Within TM, a nanosheet of WTaS2Se2 (#8) (3 layers) is found to have a density of states within about 0.2 eV of the Fermi level of 0.468 states/eV per atom.
Within HISS, CaCsBr3(100) (#63) (8.6 Å film) is found to have an electron affinity of 2.06 eV.
Within PET-MAD-S 1.6+D3(BJ) (machine-learned potential), ordered Sr3As0.5P0.5Sb (#25) is found to have a shear modulus (Hill average) of 23.64 GPa, a Young's modulus (Hill average) of 58.43 GPa, a highest zone-centre vibration of the computed cell of 224.8 cm⁻¹, an energy of mixing from Sr3AsSb and Sr3PSb in the Pmmn structure of 0.971 meV/atom, a Poisson's ratio (Hill average) of 0.236 and a longitudinal speed of sound in a polycrystal of 4.016 km/s.
Ni2UP2(100) (#139) (5.6 Å film) was studied in PBEsol+SOC (remark: doubtful), where its net moment equals 0.38 μB/atom.
Within HSE06 hybrid DFT, the (100) surface of TiCoAl (I4mm) (8.5 Å film) is found to have a work function of 3.83 eV.
Ag2EuSi2 (#69) was studied in DFT (PBEsol), where its lattice constant a equals 5.948 Å, its lattice constant b equals 5.958 Å, its lattice constant c equals 10.50 Å, its density equals 7.563 g/cm³, its mean distance to the nearest neighbour equals 2.588 Å and its mean distance from Eu to its 16 nearest neighbours equals 3.279 Å.
Within DFT (PBEsol), O_i^{0} in KGeO6I (#149) (27-atom cell, from the pure elements) is found to have a defect formation energy of 1.50 eV.
A (0001) surface slab of MnCr2 (about 12 Å thick ({111} on the underlying cubic axes), with V for the outermost Cr) was studied in r2SCAN meta-GGA, where its density of states within about 0.2 eV of the Fermi level equals 0.994 states/eV per atom.
Pb_Ge in α-GeTe (#160) (1 in 27) was studied in HSE06 hybrid DFT, where its computed widest gap near the Fermi level equals 0.896 eV and its computed gap between filled and empty levels equals 0.896 eV. Experimentally, undoped GeTe (R3m) has an optical gap of 0.8 eV (crystalline, approximate absorption edge, probably Burstein-shifted above the true gap).
Within DFT (PBEsol), HgZnS2 (Pmn21) is found to have an energy of formation of -0.50 eV/atom.
Within r2SCAN+SOC, Pt4Mo (#87) is found to have a density of states within about 0.2 eV of the Fermi level of 0.811 states/eV per atom.
Co_Ru in Ru2MnAs (#225) (1 in 16) was studied in r2SCAN meta-GGA, where its density of states within about 0.4 eV of the Fermi level equals 0.478 states/eV per atom, its spin polarisation near the Fermi level equals 87.69 %, its net spin moment of the cell equals 33.02 μB and its largest spin moment on one atom equals 3.635 μB.
FeTeO3F (#14) was studied in DFT (PBEsol) (remark: not the ground state), where its largest spin moment on one atom equals 3.874 μB.
Within DFT (PBEsol), P_O (site 1 of 2) in MoFeMn2O6 (#146) (1 in 24) (remark: doubtful) is found to have a density of states within about 0.4 eV of the Fermi level of 0.570 states/eV per atom, a spin polarisation near the Fermi level of -36.81 %, a net spin moment of the cell of 37.94 μB and a largest spin moment on one atom of 3.515 μB.
S_N (site 5 of 6) in Al3GaSc2N6 (#156) (1 in 24) was studied in DFT (PBEsol), where its lattice constant a equals 3.020 Å, its lattice constant c equals 14.73 Å, its mean distance from the doped site to its 6 nearest neighbours equals 2.277 Å and its change in volume per atom equals 2.618 %.
Ni_Sn in alpha-Sn (1 in 32) was studied in r2SCAN+rVV10 (remark: doubtful), where its substitution energy equals 1.55 eV.
CaGeO3(001) (#15) (5.4 Å film) was studied in DFT (PBEsol), where its ionization energy equals 6.01 eV.
Within MACE-MPA-0 (machine-learned potential), TiCuAl4 (I4/mmm) is found to have a shear modulus (Hill average) of 43.88 GPa, a Young's modulus (Hill average) of 113.4 GPa, an elastic constant C11 of 105.9 GPa, an elastic constant C12 of 84.25 GPa, an elastic constant C13 of 63.92 GPa and an elastic constant C33 of 199.6 GPa.
Within HISS, the (001) surface of InP (P42/mnm) (10.4 Å film) is found to have an electron affinity of 4.01 eV. When InP (cubic, F-43m) is measured, the electron affinity is 4.4 eV.
Within DFT (PBEsol), a neutral C vacancy (site 4 of 5) in NbWSi3C5 (P3m1) (40-atom cell, from the pure elements) is found to have a defect formation energy of 0.05 eV.
NiBa2P (#160) was studied in DFT (PBEsol), where its density of states within about 0.4 eV of the Fermi level equals 0.664 states/eV per atom.
Within r2SCAN+rVV10, a neutral O vacancy (4-fold site) in BaCoSe2O8 (R-3) (36-atom cell) is found to have a net spin moment of the cell of 9 μB and a largest spin moment on one atom of 2.652 μB.
Within DFT (PBEsol), Co substituting for Fe in HfFeAl5 (P4/mmm) (1 in 4) is found to have a density of states within about 0.4 eV of the Fermi level of 0.383 states/eV per atom.
Cu2IrMg4 (#166) was studied in DFT-LDA, where its computed band gap equals 0.00 eV.